DFT results

DFT-r2SCAN predicts that Ca<sub>2</sub>Pt<sub>4</sub>InGa<sub>3</sub> in P-4m2 has a mean Bader basin volume V<sub>Bader</sub> of Ca of 13.7 Å3, a mean Bader basin volume V<sub>Bader</sub> of Pt of 25.7 Å3, a mean Bader basin volume V<sub>Bader</sub> of In of 18.2 Å3 and a mean Bader basin volume V<sub>Bader</sub> of Ga of 15.0 Å3. DFT-r2SCAN gives Mg<sub>2</sub>In<sub>3</sub>Ga in Pmm2 a mean Bader basin volume V<sub>Bader</sub> of Mg of 8.1 Å3, a mean Bader basin volume V<sub>Bader</sub> of In of 31.4 Å3 and a mean Bader basin volume V<sub>Bader</sub> of Ga of 27.5 Å3.